Computed values

H_i point defect near the interface of a-La$_2$O$_3$ on a-SiO$_2$ (distance to interface 2 = 5.3 Å, in a-La$_2$O$_3$, CN(O) = 1 at q = +1, CN(La) = 3 at q = -1) was studied in TASK (remark: one site in one model; shallow levels aren't counted), where its stable charge state q at E$_F$ = E$_V$ (amorphous La$_2$O$_3$) equals 1 e and its q at E$_F$ = E$_{CBM}$ of amorphous La$_2$O$_3$ equals -1 e.